DFT results

[LAK ΔSCF on r2SCAN geometries] amorphous oxide with a metal composition of In:Ga:Zn = 5:1:3, Zn atom (with a share of the trapped electrons; neighbours O at 1.97, 2.02 and 2.04 Å; nearest metal Zn at 2.51 Å; 1.67 Å from the defect) at an O vacancy (charge 0; the missing O was bonded to 2 In and 2 Zn; nearest metals Zn at 1.7 Å, Zn at 1.8 Å, In at 2.4 Å, In at 2.7 Å and Zn at 2.7 Å) (remark: not checked against measurements; a learned potential made the glass): core-electron binding energy shift ΔCEBE of Zn 2p from the Zn mean in the defect-free film = 0.03 eV
[r²SCAN] amorphous oxide of Ga and Zn in the atomic ratio 1:5, Zn atom (bonded to 4 O; 3.18 Å from the defect) at interstitial H (charge -1; as H on metal; nearest metals Zn at 1.6 Å, Zn at 1.7 Å, Zn at 3.2 Å, Zn at 3.2 Å and Zn at 3.2 Å) (remark: not checked against measurements; a learned potential made the glass; usually not the lowest form at this charge; without the cell's charged background, about 0.2 eV higher per unit of positive charge; with the core hole its sign may differ): ΔEB(Zn 1s, initial state) with respect to the pristine-film Zn average = -0.07 eV, defect-induced initial-state shift in the Zn 1s binding energy of the same atom = -0.07 eV
[HSE06] non-crystalline InGaZnO4, O vacancy (charge +1; the missing O was bonded to 1 In and 2 Ga; nearest metals Ga at 2.2 Å, In at 2.3 Å, Ga at 2.9 Å, In at 2.9 Å and Zn at 3.6 Å) (remark: not checked against measurements; a learned potential made the glass): Eq − ½(E_(q−1) + E_(q+1)) (> 0: charge state q never stable) = 0.72 eV
[scalar-relativistic PBE0] isolated neutral Kr–Rh atom pair, lowest-energy state found, with respect to the isolated atoms (remark: not checked against measurements): interaction energy at a separation of 1.3 Å = 48.07 eV, interaction energy at a separation of 1.4 Å = 31.10 eV, interaction energy at a separation of 1.5 Å = 20.14 eV, interaction energy at a separation of 1.6 Å = 13.00 eV, interaction energy at a separation of 1.8 Å = 5.080 eV, interaction energy at a separation of 2 Å = 1.740 eV
[HSE06 on r2SCAN geometries] amorphous In-Ga-Zn oxide (In:Ga:Zn = 10:1:1), Ga atom (bonded to 5 O; 3.23 Å from the defect) at interstitial H (charge -1; as H on metal; nearest metals In at 1.8 Å, In at 2.0 Å, Ga at 3.2 Å, In at 3.3 Å and Zn at 3.5 Å) (remark: such values missed their lab check; a learned potential made the glass; usually not the lowest form at this charge): ⁷¹Ga quadrupolar coupling constant C_Q = -21.6 MHz
[HSE06 on r2SCAN geometries] amorphous oxide with a metal composition of In:Ga:Zn = 2:3:1, Ga atom (bonded to 4 O at 1.84 to 1.92 Å), quenched structure 1, no defects (remark: such values missed their lab check; a learned potential made the glass): ⁷¹Ga quadrupolar coupling constant C_Q = -12.4 MHz
[r²SCAN] Cu at the Σ9 symmetric tilt boundary with GB plane (114) and tilt axis [1-10] in bcc Mo, solute at its minimum-energy site, area per solute 0.84 nm²: shortest Cu-Mo distance from the solute = 2.52 Å, Bader charge on the Cu solute atom = -0.67 e, atomic volume of the Cu solute (Voronoi) = 14.3 Å^3
[HSE06] α-quartz SiO2, S–vacancy pair moving on the O sublattice, path: the lowest for long-range travel along one line, charge 0 (remark: a rival form or path lies close; not checked against measurements): activation volume for migration (positive when the barrier increases with pressure) = -1.1 Å^3, strain derivative of the migration barrier for biaxial strain in the (001) plane (tensile positive) = 33 meV/%, smallest signed change in migration barrier per unit tensile strain over all orientations, uniaxial stress along [100] = -42 meV/%, upper limit over orientations of the slope of hopping barrier versus tensile strain, uniaxial loading along [100] = 100 meV/%
[transition-state theory on optB88-vdW//r2SCAN+rVV10] OH-terminated amorphous TiO2 (4.1 OH nm⁻²), reaction HfCpCl3 → Hf(C5H5)Cl2* + Cl* (HfCpCl3 = trichloro(cyclopentadienyl)hafnium), 1.46 nm² supercell, gas pressure 10 Pa (remark: r2SCAN+rVV10 missed its lab check on sticking probabilities; one patch of a glass that a learned potential made; the saddle may be that of another motion): common logarithm of the forward reaction rate coefficient (per second, from the adsorbed state) at 250 °C = 9.3
[B2GP-PLYP-D3(BJ)//ωB97X-D3(BJ)] gas-phase dissociation PdCp → Pd + Cp (remark: not checked against measurements; a structure keeps a stray imaginary mode): bond dissociation energy (BDE) at 0 K = 1.89 eV
[rev-vdW-DF2] elementary step WF6(ads) + Si(ads) → WF5(ads) + SiF(ads) on tetragonal WSi2(112) with Si termination (remark: DFT didn't follow the whole path): tungsten-fluorine distance in the activated complex (bond being broken) = 1.91 Å, transition-state F–Si distance for the bond being formed = 3.31 Å, rigid-slab imaginary frequency at the first-order saddle point, given as a positive number = 73 cm^-1, net QTAIM charge on the adsorbate in the transition state = -0.72 e, change in forward activation energy on including zero-point energy = 0.01 eV
[ωB97X-D3(BJ)] exchange reaction HfI4(g) + Si2H6(g) → HfHI3(g) + SiH3SiH2I(g): d(Hf-I) for the reacting bond of reactant 1 = 2.64 Å, Mayer bond order of the reacting Hf-I bond in the first reactant = 1.26, atomic charge of Hf in the first reactant from Hirshfeld population analysis = 0.39 e, r(Si-H) for the reacting bond of reactant 2 = 1.49 Å, Si-H Mayer BO (reacting bond, reactant 2) = 0.95, Hirshfeld atomic charge of Si at the reaction center in reactant 2 = 0.2 e
[ωB97M-V/SMD//B3LYP-D4] aqueous cleavage of the Zn-O bond of Zn(OH)(H2O)2-OZn(OH)(H2O)2 (a cluster model of an oxide of In, Ga, Zn or Sn, such as IGZO or ITO) by F⁻, microsolvated by 3 extra waters, 1 mol/L etchant, metal binds the entering ligand first (remark: this method missed its lab check; includes the metal's uptake of water; the metal may hold too few waters; forms with a further bridge, which can be much lower, were left out): electronic energy of the pre-reaction complex with respect to the separated reactants = -84.9 kJ/mol, electronic energy of the first transition state (Zn-F bond formation) relative to the separated reactants = -65.7 kJ/mol, relative electronic energy of the intermediate with the bond uncleaved and a new ligand other than water at the metal center (separated reactants = 0) = -91.4 kJ/mol, TS2 electronic energy (Zn-O bond breaks, vs. free reactants) = -47.6 kJ/mol, electronic energy of the product complex relative to the isolated reactants = -78.2 kJ/mol
[r2SCAN on r2SCAN+rVV10 geometries] a proton bound to O at the head-to-tail 90° domain wall on (011) in polar orthorhombic (Pca21) HfO2, a twin that exchanges b and c, by the operation (a,c,b), charge +1, defect at (0.25, 0.75, 0.75) of the non-polar parent's cell, 3-fold O site, one defect per 74 Å² of wall, wall moving with oxygen staying in its cation tetrahedron (remark: not checked against measurements; the periodic cell distorts the wall's potential step; the wall slides freely from some places; uncorrected for its images' field, which can attract the wall): ΔE_barrier for the DW to pass the defect, overall, easier direction = 0.394 eV, highest overall energy barrier for domain-wall motion past the defect in the harder direction = 0.635 eV
[B2GP-PLYP-D3(BJ)//ωB97X-D3(BJ)] the gas-phase dissociative electron attachment e⁻ + Rh(hfac)(CO) → Rh(hfac)⁻ + CO, hfac: hexafluoroacetylacetonato (remark: not checked against measurements): 0 K thermochemical threshold energy = 0.83 eV
[scalar-relativistic r2SCAN] isolated neutral As–In atom pair, spin-polarized (unrestricted), lowest state found: number of spin-up minus spin-down electrons with the atoms 1.5 Å apart = 0.00, number of spin-up minus spin-down electrons with the atoms 1.6 Å apart = 0.00, number of spin-up minus spin-down electrons with the atoms 1.8 Å apart = 0.00, number of spin-up minus spin-down electrons with the atoms 2 Å apart = 2, number of spin-up minus spin-down electrons with the atoms 2.2 Å apart = 2, number of spin-up minus spin-down electrons with the atoms 2.4 Å apart = 2
[HSE06-D3//r2SCAN+rVV10] AlCl3 on the 2×1 Si(100) surface, each dimer half OH- and half H-terminated, with the OH ends all on one side of the row, intact molecule, surface coverage 0.85 nm^-2 (remark: not checked against measurements): E(adsorbate/surface) − E(surface) − ½E(Al2Cl6) = -1.36 eV
[r2SCAN+rVV10] atomic H adsorbed on hydroxylated monoclinic HfO2(-111), with 2.3 terminal OH, 2.3 bridging OH and 2.3 H2O per nm², coverage 0.76 per nm²: q_ads (Bader, net) = 0.48 e, adsorption-induced change in vacuum level, ΔE_vac = 0.12 eV, modulus of the adsorbate's Hirshfeld-projected spin magnetic moment = 0.09 μ_B
[HSE06 on r2SCAN geometries] CdS (No. 186), shear displacement of 1/3[1-100] across the (0001) slip plane, glide set, εzz = +3% with z normal to the slip plane, energies as enthalpies at the resulting constant σzz (remark: not checked against measurements): γ_usf with in-plane atomic positions held fixed and relaxation along the plane normal = 520 mJ/m², GSFE at full slip (normal relaxation only) = 11.8 mJ/m²
[scalar-relativistic r2SCAN] isolated neutral O–Cu atom pair, spin-polarized (unrestricted), lowest state found: number of spin-up minus spin-down electrons with the atoms 0.4 Å apart = 1, number of spin-up minus spin-down electrons with the atoms 0.45 Å apart = 1, number of spin-up minus spin-down electrons with the atoms 0.5 Å apart = 1, number of spin-up minus spin-down electrons with the atoms 0.6 Å apart = 1, number of spin-up minus spin-down electrons with the atoms 0.7 Å apart = 1, number of spin-up minus spin-down electrons with the atoms 0.8 Å apart = 1
[HSE06] GaN, Pt_Ga, total magnetic moment 2 μB for q = -1 and 1 μB for q = -2 (remark: the carrier changes its orbital on the way; from an extrapolated curve; such barriers missed their lab check, and real ones can be far lower): classical thermal barrier for hole capture from the 1D configuration-coordinate model, starting charge state -2 = 2.31 eV
[LDA on r2SCAN geometries] Hf (P63/mmc), extrinsic stacking fault on (0001) (remark: not checked against measurements): fault energy per unit area = 455 mJ/m²
[ωB97X-D3(BJ)] gaseous Ge(iPr)Cl3, name: trichloro(isopropyl)germane: Ge partial atomic charge (Hirshfeld) = 0.42 e, Hirshfeld charge on the isopropyl group = 0.02 e, Hirshfeld partial charge on each chlorine atom = -0.14 e
[vdW-DF2] Si(nPr)Cl3 adsorbed on bare Cu(111), coverage 1.14 per nm², reacted: split into SiC3H7Cl2 (on Cu) and Cl (on Cu), 1 Si-Cl bond opened (remark: the same calculation in r2SCAN+rVV10 missed its lab check; other products may be lower): energy of reactive adsorption from the gas phase, negative for exothermic adsorption = -0.52 eV